Calculated properties

| crystal | theory | insertion barrier [kJ/mol] | reaction energy [kJ/mol] | singlet-triplet gap of the attacker [kJ/mol] |
|---|---|---|---|---|
| insertion reaction of AlH with the H3C–SiH3 σ bond | CCSD(T) at the basis limit | 127.79 | -114.70 | 186.93 |